Calculations on the I4/mcm pentatungsten trisilicide (110)/I-43d Th3Sb4 (110) interface with r2SCAN+rVV10 yield a minimum distance across the interface d_min of 2.65 Å and an interface dipole of 0.39 eV.
With r²SCAN, we obtain for crystalline Hf3AlC4 on an alumina substrate, with 4.5 O/nm² at the interface (remark: a learned potential made the glass) a work function Φ of the detached electrode of 4.696 eV.
Calculations on Ga0.9Hf0.1O1.55 in contact with 4H-SiC with r2SCAN with hybrid band edges (remark: a learned potential made the glass; this method failed a lab check: barrier for electrons) yield a CBO (Ga0.9Hf0.1O1.55 relative to 4H-SiC) of -0.921 eV.
Calculations on an yttrium monosulfide/c-BN (110) Schottky junction with r2SCAN with HSE06 band edges (remark: this method failed its lab check) yield an electron Schottky barrier of 2.04 eV and a hole Schottky barrier of 3.74 eV.
With r2SCAN+rVV10 with HSE06 band edges, we obtain for silver (111) on top of magnesium fluoride (101) an electron Schottky barrier of 3.08 eV.
Calculations on the R3m molybdenum disulfide (0001)/C2/m lutetium pyrosilicate (110) interface with r2SCAN+rVV10 yield an ideal work of separation of 0.35 J/m^2, a minimum distance across the interface d_min of 2.89 Å and an interface dipole of -0.13 eV.
Calculations on an IrSn2/germanium (110) Schottky junction with r2SCAN with HSE06 band edges (remark: this method failed its lab check) yield an electron Schottky barrier of 0.63 eV and a hole Schottky barrier of 0.02 eV.
Calculations on the Fm-3m barium fluoride (111)/Pm-3m strontium titanate (110) interface with r2SCAN+rVV10 yield an ideal work of separation of 1.13 J/m^2, a minimum distance across the interface d_min of 2.05 Å and an interface dipole of -1.28 eV.
Calculations on the P63/mmc molybdenum disulfide (0001)/Pnma yttrium scandate (110) interface with r2SCAN+rVV10 yield an ideal work of separation of 0.40 J/m^2, a minimum distance across the interface d_min of 3.01 Å and an interface dipole of 0.37 eV.
Calculations on Sn0.8Al0.2O1.9 in contact with 4H-SiC with r2SCAN with hybrid band edges (remark: a learned potential made the glass; this method failed a lab check: barrier for electrons) yield a CBO (Sn0.8Al0.2O1.9 relative to 4H-SiC) of -1.864 eV.
Calculations on the I-42d copper indium diselenide (110)/F-43m cadmium sulfide (110) interface with r2SCAN+rVV10 with HSE06 band edges yield a valence band offset Ev(CuInSe2) − Ev(CdS) of 1.14 eV. Experiment gives the interface of CdS with CuInSe2 a valence band offset of 0.79 eV (in size, (001) face, CdS on decapped CuInSe2(001), photoemission).
With r2SCAN+rVV10, we obtain for the Pnma dinickel germanide (101)/P-3m1 GST (0001) interface a minimum distance across the interface d_min of 2.45 Å and an interface dipole of 0.37 eV.
Calculations on YIn3 on InAlP2(001) with r2SCAN with HSE06 band edges (remark: this method failed its lab check) yield an electron Schottky barrier of 0.65 eV and a hole Schottky barrier of 1.58 eV.
Calculations on 1L-PbI2 supported on palladium ditelluride with r2SCAN+rVV10 with HSE06 band edges (remark: this method failed a lab check: a barrier's change between two contacts, against spectra) yield a hole Schottky barrier of 2.076 eV.
With r2SCAN+rVV10 with HSE06 band edges, we obtain for a R-3m PtCoO2 (0001)/Pnma NdRhO3 (011) stack (remark: this method failed a lab check: a barrier's change between two metals on one substrate; 4f levels left out) an electron Schottky barrier of 1.25 eV and a hole Schottky barrier of 1.01 eV.
Calculations on the P-62m Pd2Ge (11-21)/R-3m PtCoO2 (0001) interface with r2SCAN+rVV10 yield an ideal work of separation of 4.51 J/m^2, a minimum distance across the interface d_min of 2.41 Å and a ΔΦ (Pd2Ge relative to PtCoO2) of -0.27 eV.
With HSE, we obtain for copper interstitial at the TiSi(111)/Si(001) interface (1.12×10¹⁴ per cm²) (remark: another sort of site lies lower; a nearly equal site gives another shift; an idealized interface; the same calculation in r2SCAN failed its lab check) an n-type SBH of 0.39 eV and a SBH for holes of 0.76 eV.
With r2SCAN+rVV10, we obtain for Fd-3m HfW2(111) on Fd-3m SrPd2(111) an ideal work of separation of 3.79 J/m^2, a minimum distance across the interface d_min of 2.72 Å and a ΔΦ (HfW2 relative to SrPd2) of 0.26 eV.
With r2SCAN+rVV10, we obtain for the P-6m2 niobium nitride (10-10)/P212121 arsenic pentoxide (100) interface (remark: this method failed a lab check: work of separation) an ideal work of separation of 1.56 J/m^2.
With r2SCAN with HSE06 band edges, we obtain for an erbium monosilicide/silicon (001) Schottky junction, with Hf segregated at the interface (remark: this method failed its lab check; 4f levels left out) an electron Schottky barrier of 0.39 eV and a hole Schottky barrier of 0.72 eV.
Calculations on I-42d AgAlS2(110) on I-42d ZnSiAs2(110), fit 2 with r2SCAN+rVV10 with dielectric-dependent hybrid r2SCAN band edges (remark: this method missed its lab check) yield a valence band offset Ev(AgAlS2) − Ev(ZnSiAs2) of -1.59 eV and a conduction band offset Ec(AgAlS2) − Ec(ZnSiAs2) of 0.44 eV.
With r2SCAN+rVV10 with HSE06 band edges, we obtain for Cu3Au(111) on HfO2(210) (polar orthorhombic hafnia structure) an electron Schottky barrier of 2.81 eV.
Calculations on the P63/mmc molybdenum disulfide (0001)/Ibam silicon diselenide (100) interface with r2SCAN+rVV10 yield an ideal work of separation of 0.16 J/m^2, a minimum distance across the interface d_min of 3.40 Å and an interface dipole of 0.12 eV.
Calculations on the F-43m aluminum arsenide (110)/P63cm yttrium indium oxide (11-20) interface with r2SCAN+rVV10 with HSE06 band edges yield a valence band offset Ev(AlAs) − Ev(YInO3) of 2.28 eV and a conduction band offset Ec(AlAs) − Ec(YInO3) of 0.69 eV.